DFT results

Within r2SCAN ΔSCF on r2SCAN+rVV10 geometries, an F atom (in F5W; bonded to W, and to La of the surface) of the adsorbed product of the step O-H* + WF6 → O-WF5* + HF on (0001) face of hexagonal-phase La₂O₃ after hydroxylation, with OH at an areal density of 10.0 nm⁻² (surface coverage 0.83 nm⁻²) (remark: not checked against measurements; one of several forms of this termination; the surface is metastable, as it has a lower form; the product may have lower forms) is found to have an initial-state component of the F 1s binding energy shift with respect to F bound to W in gaseous WF₆ of -4.37 eV.

An F atom (in F5W; bonded to W; F-W 1.86 Å) of reacted WF6 (split into F5W (on Ga and O) and F (on Ga)) on bare (010)-oriented β-Ga₂O₃ surface (surface coverage 0.73 nm⁻²) was studied in r2SCAN ΔSCF on r2SCAN+rVV10 geometries (remark: not checked against measurements; the surface is metastable, as it has a lower form; other products may be lower), where its initial-state component of the F 1s binding energy shift with respect to F bound to W in gaseous WF₆ equals -1.36 eV.